Calculated properties

## aluminium antimonide in R-3m, No. 166, two-dimensional crystal, 1-layer
optB88-vdW results
cleavage energy: 0.40 J m-2

## MgSn<sub>3</sub>O<sub>4</sub> in Amm2, No. 38, two-dimensional crystal, thickness of 2 layers
PBE+D3(BJ) results
cleavage energy: 0.48 J m-2

## BiSbSe<sub>3</sub> in R3m, No. 160, two-dimensional crystal, thickness of 3 layers
PBE+D3(BJ) results
cleavage energy: 0.41 J m-2

## Td-tantalum iridium tetratelluride, two-dimensional crystal, thickness of 2 layers
PBE+D3(BJ) results
cleavage energy: 0.62 J m-2